Calculated properties

DFT-LDA run on hexagonal ordered W0.75Mo0.25C (space group P-6m2, no. 187), neutral missing C atom (next to 3 Mo and 3 W), 32-atom simulation cell, with respect to the elemental phases (remark: doubtful: it includes the strain energy of another functional's geometry) finished: formation energy = 2.79 eV
r2SCAN+rVV10 run on NiAl5 (space group P4/mmm), (110) surface, 9.9 Å film finished: surface energy = 1.43 J/m²
r2SCAN meta-GGA run on YInSe2 (space group R-3m) finished: shear modulus (Hill average) = 23.78 GPa, Young's modulus (Hill average) = 59.75 GPa, elastic constant C11 = 75.54 GPa, elastic constant C12 = 20.68 GPa, elastic constant C13 = 25.47 GPa, elastic constant C33 = 73.19 GPa
DFT (PBEsol) run on orthorhombic GeSbY2 (001) surface (space group Cmcm, no. 63), 6.1 Å thick film finished: work function = 3.54 eV
DFT (PBEsol) run on LaAuGa2Al4 (space group P4/mmm) finished: elastic constant C33 = 145.7 GPa, elastic constant C44 = 61.99 GPa, Poisson's ratio (Hill average) = 0.297
r2SCAN meta-GGA run on tetragonal Lu-Au-In compound Lu2Au2In (100) surface (space group P4/mbm, no. 127), 11.6 Å thick film finished: density of states within about 0.2 eV of the Fermi level = 0.732 states/eV per atom
r2SCAN meta-GGA run on tetragonal NiOTe (space group P4/nmm, no. 129), N replacing O, x_N = 12.5% finished: lattice constant a = 3.760 Å, lattice constant c = 7.539 Å, mean distance from the doped site to its 4 nearest neighbours = 1.848 Å, change in volume per atom = -0.735 %
r2SCAN+D3(BJ)-ATM run on trigonal ordered Hf0.5Zr0.5TaTe4 (space group P-3m1, no. 164) finished: density of states within about 0.4 eV of the Fermi level = 0.432 states/eV per atom
HSE06 hybrid DFT run on Al4P2AsSb (space group P3m1), (11-20) surface, 8.0 Å film finished: electron affinity = 3.71 eV
rev-vdW-DF2 run on monoclinic tin platinum sulfide (Sn2PtS6) (space group C2/m, no. 12), nanosheet, 1 monolayer finished: cleavage energy = 0.30 J/m²
DFT (PBEsol) run on tetragonal vanadium molybdenum oxide (V2MoO6) (space group P4_2/mnm, no. 136), (001) facet, 16.5 Å thick film finished: density of states within about 0.2 eV of the Fermi level = 0.596 states/eV per atom, largest spin moment on one atom = 0.674 μB, spin polarisation near the Fermi level = 40.04 %
r2SCAN meta-GGA run on monoclinic niobium chromium telluride (NbCrTe5) (space group P2_1/m, no. 11) finished: lowest optical phonon at the zone centre (negative if imaginary) = 32.94 cm⁻¹
optPBE-vdW run on tetragonal Nb-Mn compound Nb8Mn (100) surface (space group I4/mmm, no. 139), 14.5 Å thick film (remark: doubtful: it includes the strain energy of another functional's geometry) finished: surface energy = 2.42 J/m²
DFT (PBEsol) run on monoclinic niobium selenide (NbSe4) (space group C2/c, no. 15), Ta replacing Nb, 1 in every 6 substituted finished: density of states within about 0.4 eV of the Fermi level = 0.256 states/eV per atom
MACE-MPA-0 (machine-learned potential) run on FeCo6P4 (space group P-6m2), neutral P vacancy (9-fold site), 33-atom cell, from the pure elements (remark: not the ground state) finished: formation energy = 3.53 eV
HSE06 hybrid DFT run on monoclinic cesium cadmium indium phosphide (CsCdInP2) (space group C2/m, no. 12) finished: calculated band gap = 1.23 eV
HSE06 hybrid DFT run on tetragonal Br4Cs2I2Th (space group I4/mmm, no. 139) (remark: doubtful) finished: hole mass (harmonic mean over directions) = 1.401 m_e
SevenNet-l3i5 (machine-learned potential) run on orthorhombic V-Rh compound V3Rh5 (space group Amm2, no. 38) finished: bulk modulus = 224 GPa
DFT-LDA run on Cd2Sn2PAs3 (space group C2) (remark: doubtful: it includes the strain energy of another functional's geometry) finished: formation energy = -0.07 eV per atom
DFT (PBEsol) run on HfOsAs (space group P-62m), (10-10) surface, 5.6 Å film finished: surface energy = 2.23 J/m²
r2SCAN meta-GGA run on SrCa2O3 (space group P-3m1) finished: formation energy = -3.14 eV per atom
DFT-LDA run on Sb6S4Te5 (space group Cm) (remark: doubtful: the gap is so narrow that the bands may be inverted) finished: hole mass (harmonic mean over directions) = 0.199 m_e
r2SCAN+SOC run on cubic nickel zinc carbide (Ni3ZnC) (space group Pm-3m, no. 221), Cu replacing Zn, 1 in every 8 substituted finished: substitution energy = 0.78 eV
r2SCAN+D3(BJ) run on trigonal Pt2S2Se4Ti (space group P-3m1, no. 164) finished: lattice constant a = 3.628 Å, lattice constant c = 16.49 Å
r2SCAN+SOC run on tetragonal Ir-Al compound IrAl5 (space group I4/mcm, no. 140), neutral interstitial Kr atom, cell size N_atoms = 24 finished: density of states within about 0.4 eV of the Fermi level = 0.231 states/eV per atom
r2SCAN+SOC run on tetragonal Mg-Hf-Zr compound MgHf2Zr (110) surface (space group P4mm, no. 99), 6.6 Å thick film (remark: doubtful: it includes the strain energy of another functional's geometry) finished: surface energy = 1.69 J/m²
r2SCAN meta-GGA run on scheelite-type CaMoO4 (space group I41/a), Cr substituting for Ca, 1 in 4 finished: net spin moment of the cell = 4 μB, largest spin moment on one atom = 3.252 μB
PET-MAD-S 1.6 (machine-learned potential) run on ordered W0.5Mo0.5S1.5Se0.5, neutral missing S atom (site 3 of 3) in a sheet, 36-atom simulation cell, with respect to the elemental phases finished: formation energy = 3.23 eV
rVV10 run on hexagonal AgGa3PdRhY3 (space group P-6, no. 174) finished: density of states within about 0.4 eV of the Fermi level = 0.713 states/eV per atom
DFT (PBEsol) run on Cu2SnS2Se (space group Cmc21) finished: formation energy = -0.33 eV per atom
r2SCAN meta-GGA run on monoclinic S2SnTe2Zr (space group Cm, no. 8), neutral native Sn interstitial, cell size N_atoms = 24 finished: largest shift of a host atom = 0.535 Å
optB86b-vdW run on Y2Pd6Sb3 (space group P-62m), (10-10) surface, 13.1 Å film (remark: doubtful: it includes the strain energy of another functional's geometry) finished: surface energy = 0.98 J/m²